Compound  Space group  System  Method  Remark  Result
non-crystalline In–Ga–Zn oxide with [In]:[Ga]:[Zn] = 1:2:1  -  Zn atom (bonded to 4 O; 2.39 Å from the defect) at an O vacancy holding one H (charge +1; as H on metal; the missing O was bonded to 3 Ga; nearest metals Ga at 1.9 Å, Ga at 2.3 Å, Ga at 2.3 Å, Zn at 2.5 Å and Ga at 3.4 Å)  HSE06 on r2SCAN geometries  such values missed their lab check; a learned potential made the glass  quadrupole coupling C_Q of ⁶⁷Zn 37.8 MHz
Mo interstitial in amorphous SiOCN with an H content of 11%  -  lowest-energy site per supercell, averaged over supercells  r2SCAN+rVV10 on r2SCAN geometries  not checked against measurements; the glass is a bond-switching model; inside a band  transition level above valence band (+3/+2) -0.25 eV
gaseous Sn(OH)(Me-amd)  -  name: (N,N'-dimethylacetamidinato)(hydroxo)tin  binary-encounter-Bethe (BEB) theory on Hartree-Fock orbitals with an ωB97M-V threshold  not checked against measurements  total electron-impact ionization cross section at 8 eV 0.0206 Å²; total electron-impact ionization cross section at 10 eV 0.738 Å²; total electron-impact ionization cross section at 12 eV 1.59 Å²; total electron-impact ionization cross section at 15 eV 3.29 Å²; total electron-impact ionization cross section at 20 eV 7.13 Å²; total electron-impact ionization cross section at 30 eV 13.1 Å²
non-crystalline In–Ga–Zn oxide with [In]:[Ga]:[Zn] = 1:1:4  -  Zn atom (bonded to 4 O; 3.33 Å from the defect) at interstitial H (charge +1; as a hydroxyl; nearest metals Ga at 2.5 Å, Zn at 2.5 Å, Zn at 2.5 Å, Zn at 2.6 Å and Zn at 2.9 Å)  r2SCAN meta-GGA  such values missed their lab check; a learned potential made the glass  quadrupole coupling C_Q of ⁶⁷Zn 31.3 MHz; field-gradient asymmetry η 0.71
bare W(110) slab  -  reaction [C4H10O3P]H* + Hf(MeCp)2Me(OMe) → [C4H10O3P]Hf(MeCp)2(OMe)* + CH4 (Hf(MeCp)2Me(OMe) = methoxo(methyl)bis(methylcyclopentadienyl)hafnium) at a full inhibitor layer of butylphosphonic acid (bound by BuPO3H2 → PC4H10O3* + ½ H2; 5.4 per nm²), less one molecule per cell,, 1.48 nm² supercell  optB88-vdW//r2SCAN+rVV10  not checked against measurements; the reference layer relaxed to a lower form  transition-state energy (relative to the separated reactants) 0.73 eV; activation barrier (from the adsorbed state) 1.60 eV
surface decomposition of SiCl2* to SiCl* + Cl* on the Si termination of Mo3Si(110)  -  -  harmonic transition-state theory on RPBE//rev-vdW-DF2  -  log10 of the forward rate constant in s⁻¹ (200 °C) 9.5; log10 of the forward rate constant in s⁻¹ (300 °C) 10.0; log10 of the forward rate constant in s⁻¹ (400 °C) 10.4; log10 of the backward rate constant in s⁻¹ (300 °C, per site at unit coverages) 9.5; log10 of the reaction probability per collision from the gas (300 °C) 0.0
AlCl2F adsorbed on IrAl(110) exposing both Al and Ir atoms  -  -  detailed balance with unit sticking on r2SCAN+rVV10//rev-vdW-DF2  the same calculation in rev-vdW-DF2 missed its lab check on binding energies  log10 of the desorption rate constant in s⁻¹ (200 °C) -8.5; log10 of the desorption rate constant in s⁻¹ (300 °C) -4.0; log10 of the desorption rate constant in s⁻¹ (400 °C) -0.9
a Si dangling bond (backed by two Si and one O) near the interface of HfO2/SiO2 on Si(001)  -  0.5 Å into the Si from interface 4, the lower (001) face of Si against SiO2, total charge -1, reaction: Si-H + H in a bond of the channel → bare Si + H2  HISS  one path at one site in one model; the bonds that change differ from those named; the same calculation in HSE06 missed its lab check  forward barrier 1.78 eV
zinc blende SiC  -  complex of an O dopant on a C site and a C monovacancy, 3C polytype, charge +1, spin 1/2, about Cs symmetry, nucleus: Si with 2 C at 2.02 Å and 3 Si at 2.35 to 2.63 Å, 2.63 Å from the atom with the most spin  HSE06 hybrid DFT  the isotropic part lacks core polarization  isotropic ²⁹Si hyperfine coupling a 96.1 MHz; axial ²⁹Si hyperfine coupling b (A∥ = a + 2b) -8.59 MHz
gas-phase ion-pair formation e⁻ + ZnMe(CH2tBu) → Zn(CH2tBu)⁺ + CH3⁻ + e⁻  -  -  PBE0-D3(BJ)//ωB97X-D3(BJ)  not checked against measurements  thermochemical threshold energy at 0 K 9.78 eV
CH2CCHCCH adsorbed on Al-terminated RuAl(100)  -  -  RPBE//rev-vdW-DF2  the same calculation in rev-vdW-DF2 missed its lab check  adsorption energy (negative if bound) -1.78 eV; formation energy (against CH4(g) and H2(g)) 7.87 eV
gas-phase reaction Pt(PMe3)4 → Pt(PMe3)3 + PMe3  -  -  PBE0-D3(BJ)  -  Pt-P distance to the leaving ligand in the reactant 2.271 Å; total Wiberg-Mayer bond order to the leaving ligand 0.49; relaxed force constant of the bond that breaks 176 N/m; Bader charge on the leaving ligand in the reactant 0.16 e; electronic dissociation energy to unrelaxed fragments 191 kJ/mol
a-InZnO (In:Zn = 1:1)  -  O atom (bonded to 2 In and 2 Zn; 3.98 Å from the defect) at interstitial H (charge -1; as a hydroxyl; nearest metals In at 2.6 Å, Zn at 2.6 Å, In at 2.6 Å, Zn at 2.7 Å and In at 2.9 Å)  r2SCAN meta-GGA  not checked against measurements; a learned potential made the glass; it may ionize in a larger cell; metals trap two of the electrons, and in HSE06 such forms are almost never as stable as charge +1; without the cell's charged background, about 0.2 eV higher per unit of positive charge; with the core hole its sign may differ  initial-state O 1s binding-energy shift (relative to its element's mean in the defect-free film) 0.63 eV; initial-state O 1s binding-energy shift (relative to the same atom without the defect) 0.27 eV
an NbOI2-type monolayer of NbOCl2  -  at +2% strain along the halogen-bridged axis with the other axis held, relaxed from a polar start  r2SCAN+rVV10  not checked against measurements  shortest Nb-O distance (Nb with 6 neighbors) 1.82 Å; longest Nb-O distance (Nb with 6 neighbors) 2.05 Å; shortest Nb-Cl distance (Nb with 6 neighbors) 2.45 Å; longest Nb-Cl distance (Nb with 6 neighbors) 2.54 Å
orthorhombic Pca2₁ Hf0.5Zr0.5O2  -  (111) thin film, in-plane biaxial strain 0%, one Hf16Zr16O64 quasirandom supercell, homogeneous ferroelectric switching with the path passing through the tetragonal polymorph  DFT (PBEsol)  the same calculation in r2SCAN+rVV10 missed its lab check; real films switch at far lower fields  intrinsic coercive field from the path's steepest slope (forward) 14.3 MV/cm; intrinsic coercive field from the path's steepest slope (backward) 14.4 MV/cm
Cu(111) with 1.1×10¹⁴ F/cm² on its terrace  -  etch step *CuF + *F → CuF2(g) (the Cu is an adatom, and takes F from the terrace), 0.88 nm² surface cell  rev-vdW-DF2//r2SCAN+rVV10  not checked against measurements  reaction energy (to the adsorbed products, before desorption) -0.37 eV
diamond cubic Si  Fd-3m  Ge on Si's site next to Zn on Si's site, charge 0, spin 1, about Cs symmetry, nucleus: Ge with 3 Si at 2.37 to 2.40 Å and 1 Zn at 2.50 Å, part of the defect and with the most spin  DD-PBE0 on HSE06 geometries  the ground state is unsure; the isotropic part lacks core polarization  isotropic ⁷³Ge hyperfine coupling a -14.5 MHz; axial ⁷³Ge hyperfine coupling b (A∥ = a + 2b) -6.22 MHz
(100) surface of β-ZrF4  -  reaction Zr(NMe2)* + 3 F* → Zr vacancy + ZrF3(NMe2)(g) at a top Zr atom (originally bonded to 6 F), 1.54 nm² surface cell  r2SCAN+rVV10  not checked against measurements  desorption energy of the etch product 3.95 eV
wurtzite GaN  P63mc  Sc dopant on a Ga site, neutral defect, directionally averaged  r2SCAN + T-matrix and Boltzmann transport  this method missed its lab check  lattice thermal conductivity at 300 K (1e17 defects/cm³) 240 W/(m K); lattice thermal conductivity at 300 K (1e18 defects/cm³) 239 W/(m K); lattice thermal conductivity at 300 K (1e19 defects/cm³) 230 W/(m K); lattice thermal conductivity at 300 K (1e20 defects/cm³) 174 W/(m K); lattice thermal conductivity at 300 K (1e21 defects/cm³) 71.3 W/(m K)
a-HfO2 on a-In3GaZn2O8  -  Hf atom (bonded to 5 O at 1.95 to 2.15 Å and 1 F at 2.17 Å; bonded to the added F; 1.5 Å into the amorphous HfO2 from the interface) at an O vacancy with added F (charge +1; 0.6 Å into the amorphous In3GaZn2O8 from the interface) in a stack  PBEsol ΔSCF on HSE06 geometries  atoms' shifts narrowly missed their lab check; one small model of the interface; includes a wider rearrangement of the stack; the frozen core made Hf's shifts 21% too large in test molecules  core-level Hf 4f binding-energy shift (relative to the mean line inside the amorphous HfO2 without the defect) 0.08 eV; initial-state part of the Hf 4f shift (relative to the mean line inside the amorphous HfO2 without the defect) -0.01 eV; final-state (screening) part of the Hf 4f shift (relative to the mean line inside the amorphous HfO2 without the defect) 0.09 eV
a-GaZnO (Ga:Zn = 2:1)  -  H atom (neighbours Ga at 1.69 Å (which has 4 O), Ga at 1.76 Å (5 O); nearest O at 2.45 and 2.46 Å) at interstitial H (charge -1; as H on metal; nearest metals Ga at 1.7 Å, Ga at 1.8 Å, Ga at 3.2 Å, Ga at 3.3 Å and Ga at 3.6 Å)  HSE06 on r2SCAN geometries  such values missed their lab check, which had only other elements; a learned potential made the glass; usually not the lowest form at this charge; includes a lasting rearrangement of the glass  quadrupole coupling C_Q of ²H 0.056 MHz; field-gradient asymmetry η 0.62
F-terminated α-cristobalite SiO2(101) (4.9 F/nm²)  -  surface O atom (bonded to 2 Si; 2.5 Å below the surface's top heavy atom; one of 16 alike)  PBEsol ΔSCF on r2SCAN+rVV10 geometries  its lab check passed, but had no case like this  core-level O 1s binding energy (from the vacuum level, calibrated to one measured line) 539.15 eV
gaseous ScI2  -  name: scandium diiodide  binary-encounter-Bethe (BEB) theory on Hartree-Fock orbitals with an ωB97M-V threshold  not checked against measurements; its ionization threshold is unsure; Hartree-Fock's electronic state may differ from DFT's; may be too high, from the shift of the highest orbital  total electron-impact ionization cross section at 50 eV 17.6 Å²; total electron-impact ionization cross section at 70 eV 16.8 Å²; total electron-impact ionization cross section at 100 eV 15.1 Å²; total electron-impact ionization cross section at 200 eV 10.8 Å²; total electron-impact ionization cross section at 500 eV 5.92 Å²; total electron-impact ionization cross section at 1000 eV 3.49 Å²
a free-standing (101) film of 6 cation layers cut from tetragonal (P42/nmc) HfO2  -  indexed on a 3.6 × 3.6 × 5.2 Å cell, bare, doped with 1 Mg for Hf and 1 O vacancy per 45 Å² cell, dopants in the second cation layer  r2SCAN on r2SCAN+rVV10 geometries  the same calculation in r2SCAN+rVV10 missed its lab check; the doped film is only metastable; includes the doped film's leaving its phase with the dopants in the middle  segregation energy from the film's middle (negative if favorable) 0.585 eV per Mg
gas-phase proton-transfer reaction SiH2I2 + N2H4 → SiHI2NHNH2 + H2  -  -  ωB97M-V//ωB97X-D3(BJ)  -  Eckart tunneling factor at the highest transition state (100 °C) 8.2; Eckart tunneling factor at the highest transition state (200 °C) 3; Eckart tunneling factor at the highest transition state (300 °C) 2; Eckart tunneling factor at the highest transition state (400 °C) 1.6
alpha-Al2O3  -  complex of a F dopant on an O site and H at an interstitial site, charge +1, spin 1/2, about C1 symmetry, nucleus: H with 2 Al at 1.93 to 2.02 Å, 5 O at 1.99 to 2.06 Å and 1 F at 2.01 Å, part of the defect and with the most spin  HSE06 hybrid DFT  this charge is never the stable one  principal ¹H hyperfine value (smallest in size) 1391 MHz; principal ¹H hyperfine value (middle in size) 1394 MHz; principal ¹H hyperfine value (largest in size) 1417 MHz
adsorbed SiH3Br on Si-terminated TaSi2(10-12)  -  -  detailed balance with unit sticking on rev-vdW-DF2  this method missed its lab check on binding energies  log10 of the desorption rate constant in s⁻¹ (200 °C) 12.0; log10 of the desorption rate constant in s⁻¹ (300 °C) 12.5; log10 of the desorption rate constant in s⁻¹ (400 °C) 12.8
clean NiSi(010) surface (indexed in Pnma with b as the shortest axis)  -  Cl atom (bonded to Mo) of intact adsorbed MoOCl4, surface coverage 0.89 nm⁻²  r2SCAN on r2SCAN+rVV10 geometries  the thin slab distorts; the surface is metastable, as it has a lower form; at best metastable, as a reacted form is lower; a charge-transfer final state, so the main line may lie higher  Bader charge of Cl (with the core hole, counting its charge) 0.03 e; adsorbate's gain of Bader electrons with the core hole (which overstates the charge transfer) 0.84
H_S defect in a free-standing 1T-HfS2 monolayer  -  -  HSE06 hybrid DFT  a shallow level, mostly set by the cell's size; depends on the cell's size; such values missed their lab check  transition level above valence band (+1/0) 1.91 eV; transition level below conduction band (+1/0) 0.27 eV; transition level relative to the vacuum level (+1/0) -5.15 eV
bare Mo(110) slab  -  (dimethylamino)dimethyl(octyl)silane adsorbed, 1.54 nm² supercell  transition-state theory on rev-vdW-DF2//r2SCAN+rVV10  this method missed its lab check on desorption; crowded by its periodic images  Arrhenius activation energy of molecular desorption (250 °C) 1.85 eV; log10 of the rate constant of molecular desorption in s⁻¹ (150 °C) -1.0; log10 of the rate constant of molecular desorption in s⁻¹ (250 °C) 3.2; log10 of the rate constant of molecular desorption in s⁻¹ (350 °C) 6.0; log10 of the rate constant of molecular desorption in s⁻¹ (450 °C) 8.0
wurtzite ZnO  P63mc  complex of a N dopant on an O site and a Zn interstitial, charge +2, spin 1/2, about C1 symmetry, nucleus: Zn with 3 O at 1.85 to 2.20 Å, 1 N at 1.97 Å and 2 Zn at 2.48 to 2.67 Å, 1.97 Å from the atom with the most spin  PBEsol on HSE06 geometries  -  net spin on the atom (in its Voronoi cell) 0.012 electrons
the reaction Ir(EtCp)(CO)* → Ir(EtCp)* + CO* on Ir(111)  -  -  RPBE//rev-vdW-DF2  -  activation barrier from the adsorbed reactant 0.05 eV